IrRhSi2 (P21/m) was studied in SCAN (remark: doubtful: the average over energy may be far from the value at the Fermi level itself, and can even change the other way), where its density of states within about 0.2 eV of the Fermi level equals 0.321 states/eV per atom.
Within hybrid DFT (HSE06), VCr$_7$ intermetallic (P4/mmm) is found to have a bulk modulus of 285 GPa.